Calculated properties

At the HSE level, a Ge-for-Cd substitution in CdSiP2 in I-42d (1 in 10) shows a calculated largest eigenvalue gap in the neighborhood of the Fermi level of 0.930 eV and a calculated energy gap between occupied and unoccupied states of 0.520 eV. Measurements on undoped CdSiP2 (I-42d) find a band gap of 2.2 eV.

According to HSE, VTa2NbC4(11-20) surface in R3m (7.7 Å film) has a work function φ of 3.94 eV.

According to r²SCAN, Pb2Sn4ZnHgSe8 in C2/m has an electronic density of states near the Fermi level (within about 0.4 eV) of 0.204 states/eV per atom.

At the DSH level, AgCl in R3m shows a calculated largest eigenvalue gap in the neighborhood of the Fermi level of 4.351 eV and a calculated energy gap between occupied and unoccupied states of 4.351 eV. In experiments on AgCl (Fm-3m), the band gap is 3.2 eV (indirect).

According to HSE, an I-for-Te substitution (site 1 of 3) in Y3GeTe2 in C2/m (1 in 12) has an energy of substitution of 1.42 eV.

At the r²SCAN level, K2FeRuO6 in R-3m shows a magnetization M of 0.43 μ_B/atom.

At the r2SCAN+D3(BJ) level, a neutral Zr vacancy (site 4 of 4) in HfZr4Se7Te3 in P3m1 (45-atom cell) shows an average nearest-neighbor outward relaxation at the defect site of -0.096 Å and a largest atomic shift in the host crystal of 0.236 Å.

According to r2SCAN+SOC, the (100) surface of La4GeSb in P21/m (12.2 Å film) has a work function φ of 2.36 eV.

According to DFT-LDA, YPt2Si(100) surface in Pnma (10.9 Å film) has an electronic density of states near the Fermi level (within about 0.2 eV) of 0.606 states/eV per atom.

According to r²SCAN, a neutral H interstitial in HgMnF6 in R-3 (32-atom cell) has a largest atomic shift in the host crystal of 0.550 Å.

At the DFT-LDA level, a Si-for-P substitution (next to 1 Al and 3 Ga) in GaAl2PAs2 in P3m1 (1 in 8) shows a calculated largest eigenvalue gap in the neighborhood of the Fermi level of 1.053 eV and a calculated energy gap between occupied and unoccupied states of 0.000 eV.

According to HSEsol, Ga8P5Sb3 in R3 has a calculated energy gap between occupied and unoccupied states of 0.190 eV.

According to HSE, LaFeCN(100) surface in P4/nmm (5.4 Å film) has a work function φ of 2.75 eV.

According to r²SCAN, Ga5NP4 in Imm2 has an a of 3.726 Å, a lattice parameter b of 18.71 Å, a lattice parameter c of 5.225 Å, a density ρ of 4.437 g/cm³, a mean distance to the closest neighbouring atom of 2.204 Å and a mean nearest-neighbor distance d_NN(Ga) of 2.148 Å.

According to DFT-LDA, MgAg2SiTe4 in I-42m (remark: doubtful: it includes the strain energy of another functional's geometry) has a formation enthalpy of -0.19 eV per atom.

At the GGA-PBEsol level, RhCo5Ni2 in Pmmn shows a lowest optical phonon frequency at Γ (imaginary shown as negative) of 97.31 cm⁻¹.

At the r2SCAN+SOC level, a B-for-Si substitution in Li2CdSiO4 in Pmn2_1 (1 in 4) shows a cell spin magnetic moment of 0.999 μ_B, a largest on-site spin moment of 0.444 μ_B and a maximum absolute site-resolved orbital moment m_orb of 0.004 μ_B.

According to r2SCAN+D3(BJ)-ATM+SOC, Ta4CuTe4Se4 in I-4m2 has an electronic density of states near the Fermi level (within about 0.4 eV) of 0.657 states/eV per atom.

At the r²SCAN level, Cd5STe4 in C2/m shows an a of 14.14 Å, a lattice parameter b of 4.203 Å, a lattice parameter c of 10.42 Å, a density ρ of 6.827 g/cm³, a mean distance to the closest neighbouring atom of 2.859 Å and a ∠(a, c) of the conventional cell of 119.8 degrees.

At the GGA-PBEsol level, In2Te3(10-11) surface in R-3c (9.2 Å film) shows an electron affinity of 4.85 eV.

According to HSE, a Si-for-Ga substitution (site 3 of 4) in InGa4N5 in Cm (1 in 12) has a calculated largest eigenvalue gap in the neighborhood of the Fermi level of 2.093 eV and a calculated energy gap between occupied and unoccupied states of 0.000 eV. When In0.20Ga0.80N (alloy, P63mc) is measured, the band gap is 2.4 eV (film, 298 K, n-type, corrected for Fermi energy using interpolated electron mass, resonant Raman scattering).

At the vdW-DF-C09 level, CaWO4(101) surface in I4_1/a (14.2 Å film) shows an electron affinity of 1.69 eV.

According to HSE, MgZr2Mo in P4/mmm has a calculated band gap E_g of 0.00 eV.

According to MACE-MPA-0 (machine-learned potential), Y4SiGeS2 in I-4m2 (remark: without LO-TO splitting) has a top zone-centre optical mode of 282 cm⁻¹.

At the r²SCAN level, the neutral Se self-interstitial in ZrTi4Se10 in P-3m1 (45-atom cell) shows an electronic density of states near the Fermi level (within about 0.4 eV) of 0.284 states/eV per atom.

According to DFT-LDA, neutral antisite Mo on the W sublattice in TiTaWMo in F-43m (32-atom cell, from the pure elements) (remark: doubtful: it includes the strain energy of another functional's geometry) has an E_form of -0.19 eV.

At the HSE level, YGa4 in Imma (remark: doubtful: it includes the strain energy of another functional's geometry) shows a formation enthalpy of -0.46 eV per atom.

At the HSE level, CoPt2Cu(110) surface in P4/mmm (5.7 Å film) (remark: doubtful: the cells may be in different spin or electronic states, so their differences needn't come from the stated change) shows a work function φ of 4.90 eV.

According to DFT-LDA, a film with its surfaces parallel to the (100) planes of BaRhPdSb2 (about 9 Å thick (on the ordered crystal's own axes), with Co for the outermost Rh) has a magnetization M of 0.07 μ_B/atom.

At the MACE-MPA-0 (machine-learned potential) level, Sb3Te2Se2 in C2/m shows an arithmetic mean of the Voigt and Reuss shear moduli of 10.76 GPa, a Hill Young's modulus E_H of 26.40 GPa and a Poisson's ratio (Voigt–Reuss–Hill average) of 0.226.

At the HSE level, Cd4Hg2Se5Te in Cm shows a calculated band gap E_g of 0.74 eV.

According to GGA-PBEsol, ScTlGeBr6 in P312 has a B_0 of 17 GPa.